First-principles data

formula  symmetry  case  theory  remark  result
intermetallic TaPd2  No. 71  (001) biaxial strain, ε = +3.6%  DFT (r2SCAN)  -  average Fermi velocity 4.985 10⁵ m/s; strain energy 43.88 meV atom⁻¹; mean in-plane normal stress in the tension-positive convention 12.04 GPa
calcium indium telluride (CaIn2Te4)  No. 66  -  PET-OMAD-S (machine-learned potential)  without LO-TO splitting  top zone-centre optical mode 193 1/cm